At the r2SCAN level, cubic Ca4AgIn12 (No. 229) shows a bare intraband plasma frequency ħω_p of 4.91 eV, a lowest plasmon excitation energy of 11.25 eV, a plasmonic quality factor −ε1/ε2 at 633 nm of 1.3, a solar absorptance of an opaque sample of 22 %, a fraction of daylight transmitted by a 10-nm-thick film of 24 % and an interband ε2 averaged over 800–2500 nm of 71.
According to r2SCAN, Hf4C2Te (R-3m) has a bare intraband plasma frequency ħω_p of 3.12 eV, a smallest principal value of unscreened ħω_p of 2.01 eV, a lowest plasmon excitation energy of 19.49 eV, a plasmonic quality factor −ε1/ε2 at 633 nm of 0.20, a solar absorptance of an opaque sample of 49 % and a fraction of daylight transmitted by a 10-nm-thick film of 41 %.
According to r2SCAN, tetragonal La2Pd4AuAs3 (No. 115) has a bare intraband plasma frequency ħω_p of 3.57 eV, a smallest principal value of unscreened ħω_p of 2.21 eV, a lowest plasmon excitation energy of 12.73 eV, a solar absorptance of an opaque sample of 48 %, a fraction of daylight transmitted by a 10-nm-thick film of 32 % and a hyperbolic bandwidth of 0.00 eV.
At the r2SCAN+rVV10 level, hexagonal SnAsSe3 (No. 186) shows a bare intraband plasma frequency ħω_p of 2.65 eV, a smallest principal value of unscreened ħω_p of 2.55 eV, a lowest plasmon excitation energy of 0.60 eV, a width of the transparent region above the plasmon frequency of 0.24 eV, a solar absorptance of an opaque sample of 49 % and a fraction of daylight transmitted by a 10-nm-thick film of 18 %.
At the r2SCAN level, HfTiIrPd (F-43m) shows a bare intraband plasma frequency ħω_p of 4.62 eV, a lowest plasmon excitation energy of 13.17 eV, a plasmonic quality factor −ε1/ε2 at 633 nm of 0.41, a solar absorptance of an opaque sample of 41 %, a fraction of daylight transmitted by a 10-nm-thick film of 46 % and an interband ε2 averaged over 800–2500 nm of 44.
According to r2SCAN, orthorhombic LaScZn10 (No. 47) has a bare intraband plasma frequency ħω_p of 4.13 eV, a smallest principal value of unscreened ħω_p of 3.66 eV, a lowest plasmon excitation energy of 12.38 eV, a solar absorptance of an opaque sample of 40 %, a fraction of daylight transmitted by a 10-nm-thick film of 18 % and a hyperbolic bandwidth of 0.00 eV.
According to r2SCAN, orthorhombic Pd5GaAl2 (No. 55) has a bare intraband plasma frequency ħω_p of 3.82 eV, a smallest principal value of unscreened ħω_p of 3.63 eV, a lowest plasmon excitation energy of 17.05 eV, a plasmonic quality factor −ε1/ε2 at 633 nm of 0.41, a solar absorptance of an opaque sample of 37 % and a fraction of daylight transmitted by a 10-nm-thick film of 27 %.
According to r2SCAN, monoclinic Mg5Pt2Ga5 (No. 12) has a bare intraband plasma frequency ħω_p of 5.41 eV, a smallest principal value of unscreened ħω_p of 4.72 eV, a lowest plasmon excitation energy of 14.23 eV, a plasmonic quality factor −ε1/ε2 at 633 nm of 0.64, a solar absorptance of an opaque sample of 29 % and a fraction of daylight transmitted by a 10-nm-thick film of 20 %.
At the r2SCAN level, orthorhombic Pd2Cu5Al (No. 55) shows a bare intraband plasma frequency ħω_p of 5.35 eV, a smallest principal value of unscreened ħω_p of 5.00 eV, a plasmonic quality factor −ε1/ε2 at 633 nm of 0.93, a solar absorptance of an opaque sample of 28 %, a fraction of daylight transmitted by a 10-nm-thick film of 33 % and a hyperbolic bandwidth of 0.00 eV.
At the r2SCAN level, cubic Ca4Rh3H12 (No. 229) shows a bare intraband plasma frequency ħω_p of 4.76 eV, a lowest plasmon excitation energy of 2.37 eV, a width of the transparent region above the plasmon frequency of 0.95 eV, a plasmonic quality factor −ε1/ε2 at 633 nm of 3.1, a solar absorptance of an opaque sample of 35 % and a fraction of daylight transmitted by a 10-nm-thick film of 92 %.
According to r2SCAN+rVV10, monoclinic NiPtS4 (No. 12) has a bare intraband plasma frequency ħω_p of 1.78 eV, a smallest principal value of unscreened ħω_p of 1.28 eV, a lowest plasmon excitation energy of 22.55 eV, a solar absorptance of an opaque sample of 53 %, a fraction of daylight transmitted by a 10-nm-thick film of 24 % and a hyperbolic bandwidth of 0.00 eV.
At the r2SCAN level, CoNi2Pd (P4/mmm) shows a bare intraband plasma frequency ħω_p of 6.65 eV, a smallest principal value of unscreened ħω_p of 6.01 eV, a plasmonic quality factor −ε1/ε2 at 633 nm of 1.0, a solar absorptance of an opaque sample of 25 %, a fraction of daylight transmitted by a 10-nm-thick film of 23 % and a hyperbolic bandwidth of 0.00 eV.
At the r2SCAN+rVV10 level, Y8GaP3Te4 (R-3m) shows a bare intraband plasma frequency ħω_p of 3.05 eV, a smallest principal value of unscreened ħω_p of 2.49 eV, a lowest plasmon excitation energy of 15.93 eV, a solar absorptance of an opaque sample of 65 %, a fraction of daylight transmitted by a 10-nm-thick film of 57 % and a hyperbolic bandwidth of 0.00 eV.
At the r2SCAN level, Sc2Cd2C (R-3m) shows a bare intraband plasma frequency ħω_p of 4.16 eV, a smallest principal value of unscreened ħω_p of 3.40 eV, a lowest plasmon excitation energy of 10.22 eV, a plasmonic quality factor −ε1/ε2 at 633 nm of 0.28, a solar absorptance of an opaque sample of 37 % and a fraction of daylight transmitted by a 10-nm-thick film of 23 %.
At the r2SCAN level, C15 NaPt2 (Fd-3m) shows a bare intraband plasma frequency ħω_p of 5.55 eV, a lowest plasmon excitation energy of 21.10 eV, a plasmonic quality factor −ε1/ε2 at 633 nm of 0.77, a solar absorptance of an opaque sample of 30 %, a fraction of daylight transmitted by a 10-nm-thick film of 21 % and an interband ε2 averaged over 800–2500 nm of 37.
According to r2SCAN, monoclinic Ba2Ca3Rh2 (No. 12) has a bare intraband plasma frequency ħω_p of 2.53 eV, a smallest principal value of unscreened ħω_p of 2.02 eV, a lowest plasmon excitation energy of 8.77 eV, a plasmonic quality factor −ε1/ε2 at 633 nm of 0.02, a solar absorptance of an opaque sample of 48 % and a fraction of daylight transmitted by a 10-nm-thick film of 29 %.